We ran r2SCAN ΔSCF on r2SCAN+rVV10 geometries on an F atom (bonded to 3 W of the surface; one of 2 alike) of reacted SF4 (split into S (on W) and 4 × F (on W)) on bare W(110) slab (adsorbed at a surface density of 0.88 × 10¹⁴ per cm²) (remark: its lab check passed, but had no case like this; other products may be lower) and found that its F 1s binding energy (referenced to the Fermi level, calibrated to one measured line) is 684.94 eV.
When InAlP2 (P-4m2) with Se on 1.56% of the P sites (3.4×10²⁰ cm⁻³) (ordered alloy, periodic array of neutral dopants, at the undoped r2SCAN lattice, no spin-orbit coupling) is calculated with LAK on r2SCAN geometries (remark: the same calculation in HSE06 missed its lab check; the sampled k-points may miss some valleys), the conductivity effective mass of the undoped host with an equal electron concentration in jellium is 0.453 m_e and the unscreened plasma energy ħω_p of the undoped host at the same electron density in jellium is 1.02 eV.
When the band of the O-H stretch of hydrogen-bonded OH bonded to Si (the 3rd highest in wavenumber of 3 such; one mode per cell) at the reacting site after the step O-H* + SiMe3(OMe) → O-SiMe2(OMe)* + CH4 on amorphous SiO2 with a surface OH density of 4.1 nm⁻² (1.5 nm² surface cell) is calculated with rev-vdW-DF2 (remark: such values missed their lab check in r2SCAN+rVV10; one small patch, and a learned potential made the glass; the product may have lower forms), the harmonic vibrational frequency is 3038 cm⁻¹.
When the Ga–Mn complex (Ga_Si–Mn_i) in diamond cubic Si (space group Fd-3m, cubic) (charge +1, spin 5/2, about C3v symmetry, nucleus: Si with 3 Si at 2.35 to 2.40 Å, 1 Ga at 2.49 Å and 1 Mn at 2.71 Å, 2.71 Å from the atom with the most spin, mean of 3 alike) is calculated with r2SCAN on HSE06 geometries, the ∫(ρ↑ − ρ↓) dV over the atom's Voronoi cell is 0.069 electrons.
When the etch step (*C)CH3 → *CH + CH2(g) (CH2 leaving; once the site has reacted with 2 H2) on H-terminated diamond(100)-(2×1), one H per dimer atom (cell area 1.01 nm²) is calculated with HSE06-D3(BJ)//r2SCAN+rVV10 (remark: its k-points omit Γ, so the gap may be too wide), the calculated band gap of the thin slab before the reaction step, including surface states is 4.51 eV, the highest occupied orbital energy of the initial slab on the absolute vacuum scale is -4.98 eV and the slab LUMO energy vs. vacuum before the reaction step is -0.47 eV.
When a C atom (bonded to O and 2 C; one of 2 alike) of intact adsorbed acetylacetone (enol) on hydroxylated monoclinic HfO2 (001) facet with 7.6 μ-OH groups per nm² (adsorbed at a surface density of 0.95 × 10¹⁴ per cm²) is calculated with HSE06 ΔSCF on r2SCAN+rVV10 geometries (remark: not checked against measurements; at best metastable, as a reacted form is lower; less sure, as electrons probably drifted into a level that the hole pulls down), the C 1s binding energy shift referenced to the C bonded to O and 2 C in gas-phase Hacac, C-O bond length 1.25 Å, C-C bond lengths 1.43 to 1.50 Å is -0.27 eV.
When a Si vacancy near the interface of Si2N2O on Si(001) (3.5 Å into the Si from interface 2, at a site bonded to 4 Si, Fermi level at the VBM of Si, against Si) is calculated with HISS (remark: one site in one model; includes a wider rearrangement of the stack; not checked against measurements), the ΔEf, charge state -2 is 5.40 eV.
When interstitial H in non-crystalline InGaZnO4 (structure 1, 168 atoms per cell) is calculated with DD-PBE0 + transition-state theory with r2SCAN prefactors (remark: a learned potential made the glass; the activation energy is too high, to judge by measurements), the log10 D0 (cm²/s), q = +1, 100–400 °C is -0.2.